Simulation summary

Compound & Space group & Theory & Hill-averaged shear modulus G$_H$ [GPa] & Hill-averaged Young's modulus [GPa] & C$_{11}$ [GPa] & C$_{12}$ [GPa] & C$_{13}$ [GPa] & C$_{33}$ [GPa] \\
\hline
Ba$_2$CoZnN & P4/mmm, #123 & SevenNet-l3i5 (machine-learned potential) & 24.53 & 61.79 & 71.13 & 11.99 & 14.73 & 202.4 \\
In$_2$PSb & P3m1, #156 & r²SCAN & 25.23 & 65.23 & 87.03 & 38.35 & 28.29 & 108.2 \\